Zr₄NbHgCdTlB₈ [#156], element: B / r2SCAN, initial state alone / average B 1s binding energy in the initial-state approximation 187.87 eV / range of initial-state B 1s binding energies across sites 0.34 eV